First-principles data

[r²SCAN] tetragonal Rb2NiCl5(100) surface (space group I4mm), 17.6 Å thick film: valence band maximum below the vacuum level = 6.83 eV
[r²SCAN] trigonal RbMnVCl6(11-20) surface (space group P312), 9.5 Å thick film (remark: doubtful: the cells may differ in a second way, such as a distortion that only some of them made, so their differences needn't come from the stated change): valence band maximum below the vacuum level = 6.27 eV